{"formula": "amorphous-phase InGaZnO4", "case": "metal atom (of those within 4 Å) whose 1s level changes most at an O vacancy (charge +2)", "xc": "LAK on r2SCAN geometries", "remark": "such values missed their lab check; a learned potential made the glass; some sites include a lasting rearrangement of the glass", "site-averaged magnitude of the ⁶⁷Zn NMR quadrupolar coupling C_Q (32 such Zn sites) [MHz]": 36.5, "unsigned ⁶⁷Zn QCC (C_Q), min. over 32 Zn sites [MHz]": 11.2, "largest absolute ⁶⁷Zn NQCC (C_Q) of 32 sites with Zn in that position [MHz]": 59.3, "standard deviation (1σ) of the magnitude of the ⁶⁷Zn quadrupolar coupling constant C_Q over 32 Zn sites [MHz]": 14.6, "size of the quadrupole coupling C_Q of ⁶⁷Zn (mean over the 12 sites where it's bonded to 3 O) [MHz]": 50.9, "size of the quadrupole coupling C_Q of ⁶⁷Zn (mean over the 20 sites where it's bonded to 4 O) [MHz]": 27.8}
{"formula": "amorphous In-Ga-Zn oxide (In:Ga:Zn = 1:1:4)", "case": "metal with a share of the trapped electrons at an O vacancy holding one H (charge -1; with two electrons trapped on metals)", "xc": "HSE06 on r2SCAN geometries", "remark": "such values missed their lab check; a learned potential made the glass; most sites may ionize in a larger cell; some sites include a lasting rearrangement of the glass; most sites are probably less stable than at charge +1", "site-averaged magnitude of the ⁶⁷Zn NMR quadrupolar coupling C_Q (10 such Zn sites) [MHz]": 26.9, "unsigned ⁶⁷Zn QCC (C_Q), min. over 10 Zn sites [MHz]": 12.7, "largest absolute ⁶⁷Zn NQCC (C_Q) of 10 sites with Zn in that position [MHz]": 44.8, "standard deviation (1σ) of the magnitude of the ⁶⁷Zn quadrupolar coupling constant C_Q over 10 Zn sites [MHz]": 13.1, "size of the quadrupole coupling C_Q of ⁶⁷Zn (mean over the 3 sites where it's bonded to 2 O) [MHz]": 41.4, "size of the quadrupole coupling C_Q of ⁶⁷Zn (mean over the 6 sites where it's bonded to 3 O) [MHz]": 21.2}
{"formula": "non-crystalline In–Ga–Zn oxide with [In]:[Ga]:[Zn] = 1:1:2", "case": "metal with a share of the trapped electrons at an O vacancy holding one H (charge -1; with two electrons trapped on metals)", "xc": "LAK on r2SCAN geometries", "remark": "such values missed their lab check; a learned potential made the glass; most sites may ionize in a larger cell; some sites include a lasting rearrangement of the glass; most sites are probably less stable than at charge +1", "site-averaged magnitude of the ⁶⁷Zn NMR quadrupolar coupling C_Q (6 such Zn sites) [MHz]": 23.9, "unsigned ⁶⁷Zn QCC (C_Q), min. over 6 Zn sites [MHz]": 14.1, "largest absolute ⁶⁷Zn NQCC (C_Q) of 6 sites with Zn in that position [MHz]": 38.1, "standard deviation (1σ) of the magnitude of the ⁶⁷Zn quadrupolar coupling constant C_Q over 6 Zn sites [MHz]": 8.1}
{"formula": "non-crystalline In–Ga–Zn oxide with [In]:[Ga]:[Zn] = 1:3:6", "case": "nearest metal to an H on metal at interstitial H (charge -1)", "xc": "LAK on r2SCAN geometries", "remark": "such values missed their lab check; a learned potential made the glass; some sites include a lasting rearrangement of the glass; most sites probably have a lower form", "site-averaged magnitude of the ⁶⁷Zn NMR quadrupolar coupling C_Q (9 such Zn sites) [MHz]": 17.5, "unsigned ⁶⁷Zn QCC (C_Q), min. over 9 Zn sites [MHz]": 10.8, "largest absolute ⁶⁷Zn NQCC (C_Q) of 9 sites with Zn in that position [MHz]": 28.4, "standard deviation (1σ) of the magnitude of the ⁶⁷Zn quadrupolar coupling constant C_Q over 9 Zn sites [MHz]": 5.4, "mean absolute ⁷¹Ga quadrupolar coupling constant C_Q over 7 sites where that atom is Ga [MHz]": 19.9, "⁷¹Ga QCC magnitude (C_Q), min. of 7 sites where the metal is Ga [MHz]": 13.5}
{"formula": "non-crystalline In–Ga–Zn oxide with [In]:[Ga]:[Zn] = 1:2:1", "case": "metal atom (of those within 4 Å) whose 1s level changes most at an O vacancy (charge +2)", "xc": "r2SCAN meta-GGA", "remark": "such values missed their lab check; a learned potential made the glass; some sites include a lasting rearrangement of the glass", "site-averaged magnitude of the ⁶⁷Zn NMR quadrupolar coupling C_Q (5 such Zn sites) [MHz]": 39.7, "unsigned ⁶⁷Zn QCC (C_Q), min. over 5 Zn sites [MHz]": 27.5, "largest absolute ⁶⁷Zn NQCC (C_Q) of 5 sites with Zn in that position [MHz]": 56.0, "standard deviation (1σ) of the magnitude of the ⁶⁷Zn quadrupolar coupling constant C_Q over 5 Zn sites [MHz]": 11.4, "mean absolute ⁷¹Ga quadrupolar coupling constant C_Q over 7 sites where that atom is Ga [MHz]": 28.7, "⁷¹Ga QCC magnitude (C_Q), min. of 7 sites where the metal is Ga [MHz]": 9.5}
{"formula": "amorphous In-Ga-Zn oxide (In:Ga:Zn = 2:1:3)", "case": "nearest metal to an H on metal at interstitial H (charge -1)", "xc": "LAK on r2SCAN geometries", "remark": "such values missed their lab check; a learned potential made the glass; some sites aren't minima in HSE06; most sites probably have a lower form", "site-averaged magnitude of the ⁶⁷Zn NMR quadrupolar coupling C_Q (4 such Zn sites) [MHz]": 25.2, "unsigned ⁶⁷Zn QCC (C_Q), min. over 4 Zn sites [MHz]": 16.5, "largest absolute ⁶⁷Zn NQCC (C_Q) of 4 sites with Zn in that position [MHz]": 38.9, "standard deviation (1σ) of the magnitude of the ⁶⁷Zn quadrupolar coupling constant C_Q over 4 Zn sites [MHz]": 9.9}
{"formula": "amorphous Ga-Zn-O with Ga:Zn = 1:1", "case": "metal with a share of the trapped electrons at an O vacancy holding one H (charge -1; with two electrons trapped on metals)", "xc": "HSE06 on r2SCAN geometries", "remark": "such values missed their lab check; a learned potential made the glass; most sites are probably less stable than at charge +1", "site-averaged magnitude of the ⁶⁷Zn NMR quadrupolar coupling C_Q (4 such Zn sites) [MHz]": 31.0, "unsigned ⁶⁷Zn QCC (C_Q), min. over 4 Zn sites [MHz]": 20.9, "largest absolute ⁶⁷Zn NQCC (C_Q) of 4 sites with Zn in that position [MHz]": 46.4, "standard deviation (1σ) of the magnitude of the ⁶⁷Zn quadrupolar coupling constant C_Q over 4 Zn sites [MHz]": 12.0, "mean absolute ⁷¹Ga quadrupolar coupling constant C_Q over 8 sites where that atom is Ga [MHz]": 24.7, "⁷¹Ga QCC magnitude (C_Q), min. of 8 sites where the metal is Ga [MHz]": 16.7}
{"formula": "non-crystalline In–Ga–Zn oxide with [In]:[Ga]:[Zn] = 5:1:6", "case": "nearest metal to an H on metal at interstitial H (charge -1)", "xc": "HSE06 on r2SCAN geometries", "remark": "such values missed their lab check; a learned potential made the glass; some sites include a lasting rearrangement of the glass; most sites probably have a lower form", "site-averaged magnitude of the ⁶⁷Zn NMR quadrupolar coupling C_Q (9 such Zn sites) [MHz]": 20.6, "unsigned ⁶⁷Zn QCC (C_Q), min. over 9 Zn sites [MHz]": 9.4, "largest absolute ⁶⁷Zn NQCC (C_Q) of 9 sites with Zn in that position [MHz]": 30.2, "standard deviation (1σ) of the magnitude of the ⁶⁷Zn quadrupolar coupling constant C_Q over 9 Zn sites [MHz]": 7.6}
{"formula": "non-crystalline In–Ga–Zn oxide with [In]:[Ga]:[Zn] = 4:2:3", "case": "nearest metal to an H on metal at an O vacancy holding one H (charge -1; with two electrons trapped on metals)", "xc": "HSE06 on r2SCAN geometries", "remark": "such values missed their lab check; a learned potential made the glass; most sites may ionize in a larger cell; most sites are probably less stable than at charge +1", "site-averaged magnitude of the ⁶⁷Zn NMR quadrupolar coupling C_Q (5 such Zn sites) [MHz]": 21.0, "unsigned ⁶⁷Zn QCC (C_Q), min. over 5 Zn sites [MHz]": 15.4, "largest absolute ⁶⁷Zn NQCC (C_Q) of 5 sites with Zn in that position [MHz]": 26.4, "standard deviation (1σ) of the magnitude of the ⁶⁷Zn quadrupolar coupling constant C_Q over 5 Zn sites [MHz]": 4.8}
{"formula": "amorphous In-Zn-O with In:Zn = 1:1", "case": "metal atom (of those within 4 Å) whose 1s level changes most at interstitial H (charge +1)", "xc": "r2SCAN meta-GGA", "remark": "such values missed their lab check; a learned potential made the glass; some sites aren't minima in HSE06; some sites include a lasting rearrangement of the glass", "site-averaged magnitude of the ⁶⁷Zn NMR quadrupolar coupling C_Q (7 such Zn sites) [MHz]": 28.5, "unsigned ⁶⁷Zn QCC (C_Q), min. over 7 Zn sites [MHz]": 13.9, "largest absolute ⁶⁷Zn NQCC (C_Q) of 7 sites with Zn in that position [MHz]": 51.9, "standard deviation (1σ) of the magnitude of the ⁶⁷Zn quadrupolar coupling constant C_Q over 7 Zn sites [MHz]": 12.9}
{"formula": "amorphous In-Zn-O with In:Zn = 1:3", "case": "metal with a share of the trapped electrons at an O vacancy (charge 0)", "xc": "HSE06 on r2SCAN geometries", "remark": "such values missed their lab check; a learned potential made the glass; some sites may ionize in a larger cell; some sites aren't minima in HSE06; some sites include a lasting rearrangement of the glass", "site-averaged magnitude of the ⁶⁷Zn NMR quadrupolar coupling C_Q (8 such Zn sites) [MHz]": 18.6, "unsigned ⁶⁷Zn QCC (C_Q), min. over 8 Zn sites [MHz]": 11.3, "largest absolute ⁶⁷Zn NQCC (C_Q) of 8 sites with Zn in that position [MHz]": 40.0, "standard deviation (1σ) of the magnitude of the ⁶⁷Zn quadrupolar coupling constant C_Q over 8 Zn sites [MHz]": 9.2}
{"formula": "amorphous In-Ga-Zn oxide (In:Ga:Zn = 1:3:2)", "case": "metal with a share of the trapped electrons at interstitial H (charge -1; with two electrons trapped on metals)", "xc": "r2SCAN meta-GGA", "remark": "such values missed their lab check; a learned potential made the glass; some sites include a lasting rearrangement of the glass; most sites are probably less stable than at charge +1", "site-averaged magnitude of the ⁶⁷Zn NMR quadrupolar coupling C_Q (4 such Zn sites) [MHz]": 23.2, "unsigned ⁶⁷Zn QCC (C_Q), min. over 4 Zn sites [MHz]": 17.2, "largest absolute ⁶⁷Zn NQCC (C_Q) of 4 sites with Zn in that position [MHz]": 35.1, "standard deviation (1σ) of the magnitude of the ⁶⁷Zn quadrupolar coupling constant C_Q over 4 Zn sites [MHz]": 8.3, "mean absolute ⁷¹Ga quadrupolar coupling constant C_Q over 15 sites where that atom is Ga [MHz]": 21.1, "⁷¹Ga QCC magnitude (C_Q), min. of 15 sites where the metal is Ga [MHz]": 12.1}
{"formula": "non-crystalline In–Ga–Zn oxide with [In]:[Ga]:[Zn] = 2:1:1", "case": "metal atom (of those within 4 Å) whose 1s level changes most at an O vacancy (charge +2)", "xc": "HSE06 on r2SCAN geometries", "remark": "such values missed their lab check; a learned potential made the glass; some sites aren't minima in HSE06; most sites include a lasting rearrangement of the glass", "site-averaged magnitude of the ⁶⁷Zn NMR quadrupolar coupling C_Q (9 such Zn sites) [MHz]": 32.2, "unsigned ⁶⁷Zn QCC (C_Q), min. over 9 Zn sites [MHz]": 17.8, "largest absolute ⁶⁷Zn NQCC (C_Q) of 9 sites with Zn in that position [MHz]": 60.6, "standard deviation (1σ) of the magnitude of the ⁶⁷Zn quadrupolar coupling constant C_Q over 9 Zn sites [MHz]": 15.2}